DFT (LDA) predicts that HfRh4Zn2Ga [P4/mmm] has a formation energy of -0.76 eV per atom.
DFT-HSE06 predicts that In2SnSTe2 [P3m1] has a lowest optical phonon at the zone centre (negative if imaginary) of 39.00 cm⁻¹.
PBEsol0 predicts that ordered Mg0.75Zn0.25O [P3m1] (ε_[0001] = -1%, uniaxial) has a calculated smallest direct gap of 4.498 eV.
PET-MAD-S 1.6 (machine-learned potential) gives K2InCl5 [C2] (at the lattice parameters of K2InBr5) (remark: without LO-TO splitting) a highest zone-center phonon frequency of 286 cm⁻¹.
DFT-PBEsol predicts that HfTi4VN6 [P4/mmm] has an elastic constant C33 of 632.4 GPa, an elastic constant C44 of 151.8 GPa, a Poisson's ratio (Hill average) of 0.234, a longitudinal speed of sound in a polycrystal of 8.661 km/s, a transverse speed of sound in a polycrystal of 5.106 km/s and an elastic Debye temperature of 793.0 K.
DFT-r2SCAN predicts that W2SO5 [P4mm] (ε_biax = +1.5% in the (110) plane) (remark: doubtful: two programs disagree under PBEsol) has a lowest optical phonon at the zone centre (negative if imaginary) of -118.0 cm⁻¹.
revTPSS gives Cd4SnS5 [I4/mmm] a density of states within about 0.2 eV of the Fermi level of 0.109 states/eV per atom.
LC-ωPBE predicts that MgHg3S4 [C2/m] has a volume of 21.2 Å³ per atom.
DFT-HSE06 gives SrRhGa [P4/nmm] (ε_biax = +0.75% in the (001) plane) (remark: without LO-TO splitting) a highest zone-center phonon frequency of 227 cm⁻¹.
DFT-PBEsol predicts that TiNiSi4 [R-3m] has an elastic constant C33 of 299.3 GPa, an elastic constant C44 of 107.9 GPa, a Poisson's ratio (Hill average) of 0.260, a longitudinal speed of sound in a polycrystal of 7.712 km/s, a transverse speed of sound in a polycrystal of 4.390 km/s and an elastic Debye temperature of 596.5 K.
HSE06+D3 gives ordered Sr0.5Ca0.5I2 [P2/m] ((100) biaxial strain, ε∥ = +2%, ε⊥ = 0) (remark: without LO-TO splitting) a highest zone-center phonon frequency of 181 cm⁻¹.
DFT-PBEsol gives SbSO [I4/mmm] (+1% uniaxial strain along [110]) a calculated band gap of 0.00 eV.
DFT-PBEsol predicts that YNiRh [P-6m2] has a lowest optical phonon at the zone centre (negative if imaginary) of 129.7 cm⁻¹.
DFT-PBEsol gives Ir2MgAl [P4/mmm] a bulk modulus of 193 GPa.
DFT-r2SCAN predicts that Mg2LiTlSe4 [Cm] has a density of 4.458 g/cm³, a mean distance to the nearest neighbour of 2.558 Å, a lattice constant a of 15.58 Å, a lattice constant b of 4.249 Å, a lattice constant c of 7.333 Å and a β of the conventional cell of 117.9 °.
DFT-HSE06 gives PtPd2In [P4/mmm] a bulk modulus of 174 GPa.
DFT-r2SCAN predicts that Mn2SnSe4 [P2/m] has a formation energy of -0.71 eV per atom.
DFT-HSE06 gives InGaPAs [R3m] a calculated smallest direct gap of 0.793 eV.
DFT (LDA) gives Au6InSn [P-6m2] a volume of 17.8 Å³ per atom.
LAK predicts that Th2NPO [P3m1] has a calculated smallest direct gap of 2.046 eV.
LMBJ gives RbYSSe [R3m] a mean electron effective mass of 0.71 electron masses.
DFT-PBEsol gives AgAu2SF2 [Immm] (remark: doubtful: the cell and its end members may not have kept one structure) an energy of mixing from Ag3SF2 and Au3SF2 in the Immm structure of 43.26 meV/atom.
r²SCAN+SOC predicts that Au2Al [C2/m] has a volume of 16.9 Å³ per atom.
SevenNet-0 (machine-learned potential) predicts that CaZnGa2 [Cmcm] has a bulk modulus of 50 GPa.